{"compound": "cesium rhenium chloride (CsReCl4)", "space_group": "Ama2", "method": "r2SCAN+rVV10", "shortest Re–Cl distance [angstrom]": 2.31, "shortest Cs–Cl distance [angstrom]": 3.33}
{"compound": "copper gallium selenide (CuGa2Se4)", "space_group": "I-42m", "method": "r²SCAN", "DOS(EF) [per eV per atom]": 0.57}
{"compound": "intermetallic Ti3NiBi", "space_group": "P2_1/m", "method": "r²SCAN", "average Bader charge of Ti [e]": 0.98, "average Bader charge of Ni [e]": -1.49, "average Bader charge of Bi [e]": -1.44}
{"compound": "intermetallic Au9Ga2Bi", "space_group": "P6/mmm", "method": "HSE", "calculated energy gap [eV]": 0.0}
{"compound": "NpLa3O6Cl3", "space_group": "P6_3/m", "method": "r2SCAN+U", "formation enthalpy [eV/atom]": -3.3}
{"compound": "thallium copper tantalum sulfide (Tl3Cu3Ta2S8)", "space_group": "C2", "method": "HSE", "calculated smallest direct band-gap energy Eg,dir [eV]": 3.00, "calculated Eg (with SOC) [eV]": 2.41, "calculated minimum direct band gap with spin-orbit coupling [eV]": 2.78}
{"compound": "MgAg6Sn", "space_group": "P4/mmm", "method": "r²SCAN", "shortest Ag–Ag bond length [angstrom]": 2.87, "shortest Ag–Sn distance [angstrom]": 2.93, "shortest Mg–Ag distance [angstrom]": 2.93}
{"compound": "NpBr3Cl", "space_group": "Pmma", "method": "r2SCAN+rVV10", "electron density-of-states effective mass [m_e]": 12, "300 K effective density of conduction-band states NC [per cm³]": 1e+21, "E(next same-spin CB) − E(lowest CB) [eV]": 0.00, "valence-band hole effective mass [m_e]": 7.9, "m*_DOS,h [m_e]": 6.3, "effective valence band density of states (300 K) [per cm³]": 4e+20}
{"compound": "intermetallic NbRh5Zn2", "space_group": "I4/mmm", "method": "r²SCAN", "number of 4d electrons per niobium atom in filled states": 4.0, "occupied Nb 4d band center relative to the Fermi level [eV]": -3.14, "number of 4d electrons per rhodium atom in filled states": 8.4, "occupied Rh 4d band center relative to the Fermi level [eV]": -2.72, "number of 3d electrons per zinc atom in filled states": 10, "occupied Zn 3d band center relative to the Fermi level [eV]": -7.13}
{"compound": "intermetallic Sr2Ir2In3", "space_group": "C2/m", "method": "r²SCAN", "average Bader charge of Sr [e]": 1.34, "average Bader charge of Ir [e]": -1.49, "average Bader charge of In [e]": 0.10}
{"compound": "IrTeSe4", "space_group": "C2/m", "method": "r2SCAN+rVV10", "remark": "metallic, and in good metals electrons carry most of the heat", "K/μ": 1.75, "longitudinal wave speed cL [km/s]": 3.21, "transverse wave speed cT [km/s]": 1.83, "mean sound velocity vm [km/s]": 2.03, "Debye temperature [K]": 213, "lower limit of lattice thermal conductivity [W/m·K]": 0.47}
{"compound": "scandium iridium silicide (ScIr6Si4)", "space_group": "P-6m2", "method": "r²SCAN", "electric field gradient Vzz at Sc [×10²¹ V/m²]": -2.54, "EFG asymmetry parameter η at the Sc site": 0.00, "magnitude of e²qQ/h at the Sc site [MHz]": 13.5, "highest NQR transition frequency for Sc [MHz]": 2.89}
{"compound": "intermetallic TiAu8Al2", "space_group": "C2/m", "method": "r²SCAN", "Ti 3d PDOS at EF (states/eV/Ti atom)": 1.31, "Au 5d PDOS at EF (states/eV/Au atom)": 0.068, "Al 3p PDOS at EF (states/eV/Al atom)": 0.24}
{"compound": "Ir", "space_group": "P6_3/mmc", "system": "recoil-free γ-ray resonance absorption by iridium-193", "method": "r²SCAN", "mean isomer shift δ with respect to metallic iridium [mm/s]": -0.02}
{"compound": "yttrium palladium telluride (Y6PdTe5)", "space_group": "C2/m", "method": "r2SCAN+rVV10", "N(EF) with SOC [per eV per atom]": 0.32}
{"compound": "intermetallic Fe2CrAl", "space_group": "P4/mmm", "experiment": "Fe2CrAl (L21, Fm-3m): saturation moment per atom 0.417 μB (4.2 K)", "method": "r²SCAN", "net magnetization [μB/atom]": 0.0}